Simulation summary

L12 Pt3Zn (#221) was studied in DFT-PBE, where its density of states within about 0.2 eV of the Fermi level equals 0.902 states/eV per atom and its mean Fermi velocity equals 4.281 10⁵ m/s.

Within DFT-PBE, VTi3Si4 (#47) (ε_biax = +0.5% in the (001) plane) is found to have a density of states within about 0.2 eV of the Fermi level of 0.636 states/eV per atom.

Within DFT-PBEsol, HfTaN2 (#187) is found to have a density of states within about 0.2 eV of the Fermi level of 0.322 states/eV per atom and a mean Fermi velocity of 4.955 10⁵ m/s.

ZrTa3C4 (#166) was studied in DFT-PBE, where its density of states within about 0.2 eV of the Fermi level equals 0.290 states/eV per atom.

WC-type niobium nitride (under uniaxial strain of +2% in the [1-100] direction) was studied in PBE+SOC, where its density of states within about 0.2 eV of the Fermi level equals 0.116 states/eV per atom.

TiMo6Al (#200) (under uniaxial strain of -3% in the [111] direction) was studied in RPBE, where its density of states within about 0.2 eV of the Fermi level equals 0.721 states/eV per atom, its energy relative to the unstrained cell equals 8.572 meV/atom and its uniaxial stress, positive in tension equals -5.796 GPa.

stumpflite (PtSb) (+2% biaxial strain in (11-20), no Poisson relaxation) was studied in DFT-PBE, where its density of states within about 0.2 eV of the Fermi level equals 0.512 states/eV per atom and its mean in-plane stress, positive in tension equals 4.964 GPa.

Within DFT (r2SCAN), Co2Fe (I4/mmm) is found to have a density of states within about 0.2 eV of the Fermi level of 0.680 states/eV per atom, a mean Fermi velocity of 4.431 10⁵ m/s, a spin polarisation near the Fermi level of -63.67 % and a largest spin moment on one atom of 2.842 μB.